GeRuTe (Pmn21), temperature: 300 | Boltzmann equation in PET-MAD, on a structure that the potential relaxed and DFT didn't | isotropic average of the lattice thermal conductivity κ$_{l}$ at room temperature from MLP-based BTE calculations 15.37 W m-1 K-1 | κ$_{L}$ along the highest-κ$_{L}$ direction (BTE, MLIP, 300 K) 17.08 W m-1 K-1 | κ$_{L}$ along the lowest-κ direction at room temperature (MLIP, BTE) 14.01 W m-1 K-1 | κ$_{L}$ anisotropy (max/min) at room temperature from the phonon BTE with an ML potential 1.22 | isotopically pure mean κ$_{L}$ at room temperature (MLIP, BTE) 17.11 W m-1 K-1 | average phonon linewidth-to-frequency ratio at room temperature from the Boltzmann transport equation with a machine-learned interatomic potential 0.5 %
PtZrSe4 (P-3m1), temperature: 300 | Boltzmann equation in PET-MAD, on a structure that the potential relaxed and DFT didn't | isotropic average of the lattice thermal conductivity κ$_{l}$ at room temperature from MLP-based BTE calculations 19.85 W m-1 K-1 | isotopically pure mean κ$_{L}$ at room temperature (MLIP, BTE) 20.69 W m-1 K-1 | phonon mean free path at which the normalized cumulative κ$_{L}$ reaches 0.5 (BTE with an MLFF, T = 300 K) 104.3 nm
K4ZnBi2 (R-3m), temperature: 300 | Boltzmann equation in PET-MAD, on a structure that the potential relaxed and DFT didn't | isotropic average of the lattice thermal conductivity κ$_{l}$ at room temperature from MLP-based BTE calculations 0.69 W m-1 K-1 | κ$_{L}$ along the highest-κ$_{L}$ direction (BTE, MLIP, 300 K) 0.70 W m-1 K-1 | κ$_{L}$ along the lowest-κ direction at room temperature (MLIP, BTE) 0.68 W m-1 K-1 | κ$_{L}$ anisotropy (max/min) at room temperature from the phonon BTE with an ML potential 1.02 | isotopically pure mean κ$_{L}$ at room temperature (MLIP, BTE) 0.69 W m-1 K-1 | average phonon linewidth-to-frequency ratio at room temperature from the Boltzmann transport equation with a machine-learned interatomic potential 5.1 %
zircon-type ScVO$_{4}$, temperature: 300 | Boltzmann equation in PET-OMAD (on a structure that the potential relaxed and DFT didn't) | isotropic average of the lattice thermal conductivity κ$_{l}$ at room temperature from MLP-based BTE calculations 3.60 W m-1 K-1 | κ$_{L}$ along the highest-κ$_{L}$ direction (BTE, MLIP, 300 K) 3.80 W m-1 K-1 | κ$_{L}$ along the lowest-κ direction at room temperature (MLIP, BTE) 3.50 W m-1 K-1 | κ$_{L}$ anisotropy (max/min) at room temperature from the phonon BTE with an ML potential 1.08 | isotopically pure mean κ$_{L}$ at room temperature (MLIP, BTE) 3.60 W m-1 K-1 | average phonon linewidth-to-frequency ratio at room temperature from the Boltzmann transport equation with a machine-learned interatomic potential 4.4 %